First-principles data

formula; space group; functional; magnetic moment per atom [μ_B/atom]
Ra2Sr2HgSi; P21/m; r²SCAN; 0.00